Computed values

(-111)-oriented monoclinic HfO2 after surface hydroxylation (2.3 × 10¹⁴ terminal and 2.3 × 10¹⁴ bridging OH groups/cm²), surface Hf atom (bonded to 6 O, and to N of the adsorbate; 1.5 Å below the adsorbate-free surface's top heavy atom) beside intact adsorbed SiH(NMe2)3, 0.76 nm⁻² coverage by PBEsol ΔSCF on r2SCAN+rVV10 geometries (remark: its lab check passed, but had no case like this; its calibration, in a metal, may not carry over; less sure for a transition metal in a compound) => BE(Hf 4f7/2) relative to E_vac of the surface prior to adsorption (single-line experimental calibration) 21.14 eV
dried amorphous SiO2 substrate with exposed, strained silicon sites and 1.4 × 10¹⁴ free OH groups per cm², Hf atom (bonded to O and 11 C, and to O of the surface) of intact adsorbed Hf(MeCp)2Me(OMe), 0.69 nm⁻² coverage by PBEsol ΔSCF on r2SCAN+rVV10 geometries (remark: its lab check passed, but had no case like this; one small patch, and a learned potential made the glass; the surface is metastable, as it has a lower form; its calibration, in a metal, may not carry over; less sure for a transition metal in a compound) => BE(Hf 4f7/2) relative to E_vac of the surface prior to adsorption (single-line experimental calibration) 21.06 eV
silicon (100) surface (2×1) whose dimers each carry one hydrogen atom and one OH group, with all the groups on the same side of the row, Hf atom (in Cl2Hf; bonded to 2 Cl, and to 2 O of the surface) of the adsorbed product of the step O-H* + O-HfCl3* → (O)2HfCl2* + HCl (earlier: HfCl4 binds at O-H and loses Cl as HCl), 0.85 nm⁻² coverage by PBEsol ΔSCF on r2SCAN+rVV10 geometries (remark: its lab check passed, but had no case like this; its calibration, in a metal, may not carry over; the product may have lower forms; less sure, as electrons probably drifted into a level that the hole pulls down; less sure for a transition metal in a compound) => BE(Hf 4f7/2) relative to E_vac of the surface prior to adsorption (single-line experimental calibration) 21.14 eV
adsorbate-free β-Si3N4(10-10), Hf atom (in Cl2Hf; bonded to 2 Cl, and to 3 N of the surface) of reacted HfCl4 (split into Cl2Hf (on N and Si) and 2 × Cl (on Si)), 0.76 nm⁻² coverage by r2SCAN ΔSCF on r2SCAN+rVV10 geometries (remark: its lab check passed, but had no case like this; its calibration, in a metal, may not carry over; other products may be lower; less sure, as electrons probably drifted into a level that the hole pulls down; less sure for a transition metal in a compound) => BE(Hf 4f7/2) relative to E_vac of the surface prior to adsorption (single-line experimental calibration) 22.92 eV